crystal & symmetry & system & functional & remark & result \\
\hline
HfO$_{2}$ & Pca2$_{1}$ & vacant oxygen site neighboring a substitutional titanium impurity at the hafnium site (VO–TiHf), charge -1, spin 1/2, on the O site with 4 Hf at a mean 2.18 Å, about C1 symmetry, nucleus: Ti with 6 O at 1.99 to 2.56 Å, part of the defect and with the most spin & DD-PBE0 on HSE06 geometries & transition-metal guests' couplings missed their lab check; the electron may be partly the host's own; the orbital term is left out, and may be large & ⁴⁷Ti anisotropic hyperfine coupling b (A∥ = a + 2b) 15.5 MHz \\
reaction RhCp(CO)2(g) + 11/8 O2(g) → Rh(s) + 3/4 CpH(g) + 5/4 CO2(g) + 2 CO(g) + 1/4 H2O(g) & - & - & optB88-vdW//rev-vdW-DF2 & this method missed its lab check, putting depositions too far uphill & ΔE$_{rxn}$ (electronic) -4.45 eV; reaction Gibbs energy at 200 °C with all gaseous species at partial pressures of 1 bar -5.74 eV; reaction Gibbs energy at 300 °C with all gaseous species at partial pressures of 1 bar -5.99 eV; reaction Gibbs energy at 400 °C with all gaseous species at partial pressures of 1 bar -6.24 eV \\
[Pt(C$_{10}$H$_{12}$N$_{2}$O$_{8}$)]2− in water & - & square planar, singlet, ligand bound by 2 amine N and 2 carboxyl O; ligand, in any protonation state: ethylenediaminetetraacetate & B3LYP-D4/C-PCM with no outer waters & - & bond distance between the platinum centre and the ligand's amine N atom 2.044 Å; shortest distance from Pt to a coordinated carboxyl O atom 2.054 Å; max r(Pt–O) for bound carboxyl O 2.067 Å \\
2H-WSe$_{2}$ & P6$_{3}$/mmc & hydrogen interstitial neighboring a substitutional molybdenum impurity at the tungsten site (H$_\text{i}$–Mo$_\text{W}$), 2H polytype, at the measured lattice, charge +1, atom: W with 1 H at 1.91 Å and 6 Se at 2.52 to 2.55 Å, 1.9 Å from the defect & HSE06 ΔSCF on r2SCAN geometries & such values missed their lab check, which had only other elements & W 4f core-electron binding energy shift (ΔCEBE) relative to the pristine lattice 0.74 eV \\
gaseous Si(NC4H8) & - & name: (pyrrolidino)silicon & binary-encounter-Bethe (BEB) theory on G0W0 levels//ωB97X-D3(BJ) & this method missed its lab check & total electron ionization (EI) cross-section maximum 17.2 Å² \\
Ru thermal ALD on Ru(0001) with RuH$_{2}$(PF$_{3}$)$_{4}$ as the precursor and N$_{2}$H$_{4}$ as the co-reactant & - & doses: 10 Pa for 2 s then 100 Pa for 10 s, with 5 s purges & a mean-field microkinetic model on optB88-vdW//rev-vdW-DF2 (worse than guessing on published processes) & this model missed its lab check; unlimited, CVD-like growth from an endless supply of gas & net Ru gain per ALD cycle at a substrate temperature of 200 °C 0.45 atoms/nm²; net Ru gain per ALD cycle at a substrate temperature of 300 °C 0.43 atoms/nm²; net Ru gain per ALD cycle at a substrate temperature of 400 °C 0.59 atoms/nm² \\
amorphous Ga-Zn mixed oxide with a molar Ga-to-Zn ratio of 2:1 & - & O atom (bonded to 3 Ga; 3.32 Å from the defect) at interstitial H (charge -1; as a hydroxyl; nearest metals Ga at 2.3 Å, Zn at 2.5 Å, Ga at 2.7 Å, Zn at 2.8 Å and Ga at 2.9 Å) & LAK on r2SCAN geometries & such values missed their lab check; a learned potential made the glass; metals trap two of the electrons & ¹⁷O QCC (C_Q) 5.38 MHz \\
clean Si-Co-Si trilayer-terminated CoSi$_{2}$(111) & - & C atom (bonded to H and 2 C, and to Si and Co of the surface) of intact adsorbed NiCp2, coverage = 0.91/nm2 & r2SCAN on r2SCAN+rVV10 geometries & partly dissociated, with a bond stretched by over 18% & ground-state QTAIM charge of C -0.58 e; final-state Bader charge of C, including the core-hole charge -1.36 e; number of electrons gained by the adsorbate on core-hole formation from Bader analysis, which overestimates the charge transfer 0.71 \\
elementary step SiH$_{2}$Cl$_{2}$* → SiHCl$_{2}$* + H* on the F-precovered (5.1 per nm²) Si-terminated IrSi(011) surface, axes b < a < c & - & surface cell area 1.57 nm² & r2SCAN+rVV10//rev-vdW-DF2 & the same calculation in rev-vdW-DF2 missed its lab check on clean surfaces' barriers; any barrier to entering the layer is left out & transition-state energy relative to the gas-phase reactant -0.64 eV \\
ClF$_{3}$ on GaN(0001) where each top Ga atom carries either OH (three in four) or H$_{2}$O (one in four) & - & coverage 0.95 per nm², reacted: split into OFCl (with O from the surface, unbound) and 2 × F (on Ga), 2 Cl-F bonds opened & HSE06-D3//r2SCAN+rVV10 & not checked against measurements; the slab has an unscreened polarization field; the surface is metastable, as it has a lower form; other products may be lower & reaction energy for chemisorption from the gas, with reaction at the surface (negative = exothermic) -2.42 eV \\
orthorhombic (Pca2_1) HfO$_{2}$(001) ferroelectric capacitor with Ti-terminated TiN(111) electrodes at zero bias & - & 8 cation planes thick, rock-salt TiN strained to fit the film, abrupt single-domain model, polarization counted from cubic fluorite, with 1/2 F added for each outermost cation at its top interface, polarized away from the top interface, planes counted from the interface that the polarization points away from & r2SCAN+rVV10 & not checked against measurements & cation ⟨q$_{Bader}$⟩ in cation layer 1 2.41 e; cation ⟨q$_{Bader}$⟩ in cation layer 2 2.66 e; cation ⟨q$_{Bader}$⟩ in cation layer 3 2.66 e; cation ⟨q$_{Bader}$⟩ in cation layer 4 2.66 e; cation ⟨q$_{Bader}$⟩ in cation layer 5 2.66 e; cation ⟨q$_{Bader}$⟩ in cation layer 6 2.65 e \\
CN(ads) → C(ads) + N(ads) on Ti$_{5}$Si$_{3}$(0001) with Si/Ti termination & - & - & RPBE//rev-vdW-DF2 & not checked against measurements; the program warned about an electronic state; an adsorbed atom has sunk below the surface & surface reaction energy ΔE, each adsorbate in its own cell -4.55 eV \\
reaction Ir(MeCp)(chd)* → Ir(chd)* + (MeCp)* on Ir(211) precovered with 1.6 (MeCp) per nm² & - & 1.82 nm² cell, chd: 1,3-cyclohexadiene & r2SCAN+rVV10//rev-vdW-DF2 & the same calculation in rev-vdW-DF2 missed its lab check on clean surfaces' barriers; an adsorbate's ring lies on the surface, and has nearly left its metal & energy barrier for the surface reaction from the adsorbed initial state 0.62 eV \\
near-interface O vacancy in HfO$_{2}$/GaN(0001) & - & 4.7 Å inside the a-HfO$_{2}$ layer, measured from interface 2 with the N-face (000$\bar{1}$) of GaN, site bonded to 3 Hf atoms & DFT-HSE06 & one site in one model & net spin moment of the cell at charge 0 0.00 μ_B; shortest Hf-Hf distance across the vacancy in charge state 0 3.26 Å \\
a Ga dangling bond (backed by three N) with added OH near the interface of SiO2 on the polar faces of GaN & - & 0.7 Å into the GaN from interface 1, the Ga face, (0001), of GaN against SiO2 & DFT-HSE06 & one site in one model; its depth differs with its charge & max. Hirshfeld spin per atom (O, q = +1) 0.61 μ_B \\
amorphous In-Ga-Zn oxide (In:Ga:Zn = 1:2:1) & - & Zn atom (bonded to 4 O at 1.94 to 2.02 Å), defect-free, quenched sample 8 & HSE06 on r2SCAN geometries & such values missed their lab check; a learned potential made the glass & nuclear quadrupole coupling constant C_Q of ⁶⁷Zn 15.7 MHz \\